DFT results

When an O atom (bonded to 2 In and 1 Ga; 3.26 Å from the defect) at interstitial H (charge -1; as a hydroxyl; nearest metals Zn at 2.5 Å, In at 2.7 Å, Ga at 2.9 Å, In at 3.0 Å and In at 3.0 Å) in a-InGaZnO4 obtained at a quenching rate of 270 K ps⁻¹ is calculated with HSE06 on r²SCAN geometries (remark: such values missed their lab check; a learned potential made the glass; it may ionize in a larger cell; metals trap two of the electrons, and in HSE06 such forms are almost never as stable as charge +1), the ¹⁷O quadrupole coupling constant (C_Q) is 4.22 MHz. We ran LAK on r²SCAN geometries on an O atom (bonded to 2 In and 2 Zn; 3.75 Å from the defect) at an O vacancy holding one H (charge -1; as H on metal; the missing O was bonded to 2 In and 2 Zn; nearest metals In at 1.6 Å, In at 1.9 Å, In at 2.5 Å, Zn at 2.5 Å and Zn at 2.8 Å) in In-Ga-Zn oxide (amorphous, 5:1:6 metal atomic ratio) (remark: such values missed their lab check; a learned potential made the glass; it may ionize in a larger cell; metals trap two of the electrons, and in HSE06 such forms are almost never as stable as charge +1; includes a lasting rearrangement of the glass) and found that its ¹⁷O quadrupole coupling constant (C_Q) is 2.80 MHz. We ran LAK on r²SCAN geometries on an O atom (bonded to 3 In and 1 Ga; 2.87 Å from the defect) at interstitial H (charge -1; as a hydroxyl; nearest metals Ga at 2.5 Å, In at 2.5 Å, Ga at 2.5 Å, Ga at 2.8 Å and In at 2.9 Å) in amorphous In-Ga oxide (In:Ga = 1:5) (remark: such values missed their lab check; a learned potential made the glass; metals trap two of the electrons, and in HSE06 such forms are almost never as stable as charge +1) and found that its ¹⁷O quadrupole coupling constant (C_Q) is 2.67 MHz. We ran HSE06 on r²SCAN geometries on an O atom (bonded to 1 In and 2 Ga; 3.05 Å from the defect) at an O vacancy holding one H (charge +1; as H on metal; the missing O was bonded to 1 In, 1 Ga and 2 Zn; nearest metals In at 2.0 Å, Zn at 2.3 Å, Zn at 2.4 Å, Ga at 2.7 Å and Zn at 3.5 Å) in In-Ga-Zn oxide (amorphous, 1:1:2 metal atomic ratio) (remark: such values missed their lab check; a learned potential made the glass; includes a lasting rearrangement of the glass) and found that its ¹⁷O quadrupole coupling constant (C_Q) is 6.00 MHz. We ran LAK on r²SCAN geometries on an O atom (bonded to 5 Zn at 1.91 to 2.47 Å) in non-crystalline In-Zn oxide of metal composition In:Zn = 1:3 (undefected host, quenched structure no. 3) (remark: such values missed their lab check; a learned potential made the glass) and found that its ¹⁷O quadrupole coupling constant (C_Q) is -3.88 MHz. When an O atom (bonded to 2 In and 1 Ga at 1.82 to 2.23 Å) in In-Ga-Zn oxide (amorphous, 2:2:1 metal atomic ratio) (undefected host, quenched structure no. 2) is calculated with LAK on r²SCAN geometries (remark: such values missed their lab check; a learned potential made the glass), the ¹⁷O quadrupole coupling constant (C_Q) is 4.53 MHz. When an O atom (bonded to 4 In; 3.98 Å from the defect) at interstitial H (charge -1; as H on metal; nearest metals In at 1.9 Å, In at 2.2 Å, In at 2.5 Å, In at 3.4 Å and In at 3.6 Å) in In-Ga-Zn oxide (amorphous, 10:1:1 metal atomic ratio) is calculated with HSE06 on r²SCAN geometries (remark: such values missed their lab check; a learned potential made the glass; usually not the lowest form at this charge; includes a lasting rearrangement of the glass), the ¹⁷O quadrupole coupling constant (C_Q) is -3.17 MHz. When an O atom (bonded to 2 In and 1 Ga; 3.44 Å from the defect) at an O vacancy holding one H (charge -1; as H on metal; the missing O was bonded to 1 In and 2 Ga; nearest metals Zn at 1.7 Å, In at 1.8 Å, In at 2.3 Å, In at 2.4 Å and Ga at 3.5 Å) in In-Ga-Zn oxide (amorphous, 4:1:1 metal atomic ratio) is calculated with r2SCAN meta-GGA (remark: such values missed their lab check; a learned potential made the glass; metals trap two of the electrons, and in HSE06 such forms are almost never as stable as charge +1), the ¹⁷O quadrupole coupling constant (C_Q) is 5.41 MHz and the η (EFG) is 0.16. When an O atom (bonded to 3 In; 3.02 Å from the defect) at an O vacancy (charge 0; the missing O was bonded to 1 In, 1 Ga and 1 Zn; nearest metals Ga at 1.4 Å, In at 1.8 Å, Zn at 2.0 Å, In at 3.6 Å and In at 3.8 Å) in In-Ga-Zn oxide (amorphous, 2:1:1 metal atomic ratio) is calculated with HSE06 on r²SCAN geometries (remark: such values missed their lab check; a learned potential made the glass), the ¹⁷O quadrupole coupling constant (C_Q) is 5.29 MHz. We ran HSE06 on r²SCAN geometries on an O atom (bonded to 3 In at 2.04 to 2.08 Å) in non-crystalline In-Ga oxide of metal composition In:Ga = 3:1 (undefected host, quenched structure no. 2) (remark: such values missed their lab check; a learned potential made the glass) and found that its ¹⁷O quadrupole coupling constant (C_Q) is 5.33 MHz. When an O atom (bonded to 2 In and 2 Ga; 3.47 Å from the defect) at interstitial H (charge -1; as a hydroxyl; nearest metals Ga at 2.4 Å, Ga at 2.5 Å, In at 2.6 Å, Ga at 2.7 Å and In at 2.9 Å) in amorphous In-Ga-Zn oxide (In:Ga:Zn = 1:4:1) is calculated with LAK on r²SCAN geometries (remark: such values missed their lab check; a learned potential made the glass; metals trap two of the electrons, and in HSE06 such forms are almost never as stable as charge +1; includes a lasting rearrangement of the glass), the ¹⁷O quadrupole coupling constant (C_Q) is 2.73 MHz. When an O atom (bonded to 2 In and 1 Ga; 3.40 Å from the defect) at interstitial H (charge -1; as a hydroxyl; nearest metals Zn at 2.6 Å, Ga at 2.6 Å, Ga at 2.7 Å, In at 3.3 Å and In at 3.3 Å) in amorphous In-Ga-Zn oxide (In:Ga:Zn = 1:3:2) is calculated with LAK on r²SCAN geometries (remark: such values missed their lab check; a learned potential made the glass; metals trap two of the electrons, and in HSE06 such forms are almost never as stable as charge +1), the ¹⁷O quadrupole coupling constant (C_Q) is 3.52 MHz. We ran r2SCAN meta-GGA on an O atom (bonded to 1 In, 1 Ga and 1 Zn at 1.87 to 2.09 Å) in amorphous In-Ga-Zn oxide (In:Ga:Zn = 3:1:2) (defect-free, quenched sample 1) (remark: such values missed their lab check; a learned potential made the glass) and found that its ¹⁷O quadrupole coupling constant (C_Q) is 6.24 MHz and its η (EFG) is 0.54. When an O atom (bonded to 4 Zn; 3.68 Å from the defect) at an O vacancy (charge 0; the missing O was bonded to 1 Ga and 3 Zn; nearest metals Ga at 1.6 Å, Zn at 1.6 Å, Zn at 1.9 Å, Zn at 2.5 Å and Zn at 3.3 Å) in amorphous In-Ga-Zn oxide (In:Ga:Zn = 1:3:6) is calculated with HSE06 on r²SCAN geometries (remark: such values missed their lab check; a learned potential made the glass), the ¹⁷O quadrupole coupling constant (C_Q) is 2.43 MHz. We ran r2SCAN meta-GGA on an O atom (bonded to 2 In and 1 Ga; 3.07 Å from the defect) at interstitial H (charge +1; as a hydroxyl; nearest metals Ga at 2.4 Å, In at 2.7 Å, Ga at 3.0 Å, Ga at 3.0 Å and In at 3.1 Å) in non-crystalline In-Ga oxide of metal composition In:Ga = 1:1 (remark: such values missed their lab check; a learned potential made the glass; the sign means little, as η is near 1) and found that its ¹⁷O quadrupole coupling constant (C_Q) is 2.29 MHz and its η (EFG) is 0.93. When an O atom (bonded to 4 Zn at 1.94 to 2.05 Å) in non-crystalline In-Zn oxide of metal composition In:Zn = 1:5 (undefected host, quenched structure no. 2) is calculated with HSE06 on r²SCAN geometries (remark: such values missed their lab check; a learned potential made the glass; the sign means little, as η is near 1), the ¹⁷O quadrupole coupling constant (C_Q) is 2.08 MHz.